Calculated properties

ZrS2 in R-3m by HSE06+D3 → atomic volume 23 Å^3/atom